Calculated properties

At the HSE06 level, C₁₆H₁₃N₃S₂ (space group P2₁) shows a computed energy band gap of 3.96 eV. According to r2SCAN, AlB2-type uranium diboride has a principal EFG component V_zz at the B site of 0.43 ×10²¹ V/m², an EFG asymmetry (B) of 0.00, a B quadrupolar coupling constant C_Q (absolute value) of 0.426 MHz and a frequency of the uppermost B NQR line of 0.213 MHz. According to r2SCAN, Cu₃Ag (space group Cmcm) has a nearest-neighbour spacing d(Cu–Cu) of 2.50 Å and a shortest Cu–Ag bond length of 2.60 Å. According to r2SCAN, Lu2Pt (space group Pnma) has a 450 nm reflectance of 45 %, a 550 nm reflectance of 50 %, a 633 nm reflectance of 49 % and a 650 nm reflectance of 48 %. According to r²SCAN+rVV10, Cs₃NaPu₂Cl₉ (space group P3̄m1) has a shortest Na–Cl bond length of 2.69 Å, a shortest Pu–Cl bond length of 2.71 Å and a shortest Cs–Cl bond length of 3.80 Å. At the r²SCAN+rVV10 shifted to the HSE06 gap level, C32H22CuN8O4S4 (space group P1) shows a computed absorption onset relative to the band gap of 0.03 eV, a direct optical absorption onset E_onset at 10 μm⁻¹ of 2.87 eV, a 589 nm absorption coefficient due to k-conserving transitions of 1.3 per μm and a theoretical maximum power conversion efficiency of a 0.5 μm thick solar cell from direct absorption of 20.0 %. According to r2SCAN, Ni₆RuGa (space group Fmmm) has a volume-normalised absorption cross-section of a small spherical particle in water over 400–700 nm of 13 μm²/μm³ and a volume-normalised absorption cross-section of a small spherical particle in water over 700–1350 nm of 3.0 μm²/μm³. According to r2SCAN, Y₆NbO₁₂ (space group R3̄) has a max. atomic-sphere spin moment m_s of 0.41 μB. According to r2SCAN, Co₅PdPt₂ (space group I4/mmm) has a magnetic moment per atom of 1.39 Bohr magnetons per atom. At the r²SCAN+rVV10 level, C12H8N6 (space group P21/c) shows a volume of 9.3 A^3/atom. According to r2SCAN, AgAl₂ (space group P3̄m1) has a CIELAB lightness of 90, a redness (a*) of 3, a yellowness (b*) of -2 and a metric chroma C*_ab of 3. At the r2SCAN level, BaPdO₃ (space group C2/m) shows a stiffness coefficient c11 of 127 GPa, a stiffness coefficient c12 of 48.9 GPa, a stiffness coefficient c13 of 47.7 GPa, a stiffness coefficient c22 of 140 GPa, a stiffness coefficient c23 of 45.3 GPa and a stiffness coefficient c33 of 245 GPa.